DFT results

Task: estimate the MGGAC result for the (100) face of Zr3SiN (space group Cmcm, no. 63) (film 6.9 angstroms in thickness).
Answer: WF 3.1 eV

Q: What does DFT (PBEsol) give for the (100) face of Sc5AsTe5 (space group C2/m, no. 12) (film 6.0 angstroms in thickness)?
A: The WF is 4.0 eV.

Q: What does DFT (PBEsol) give for the (10-10) face of Sr3AuIn3Ge2 (space group P-62m, no. 189) (film 13.0 angstroms in thickness)?
A: The WF is 2.9 eV.

Task: estimate the DFT (PBEsol) result for the (11-20) surface of PdAg (space group P-6m2) (5.6 Å film).
Answer: WF 4.8 eV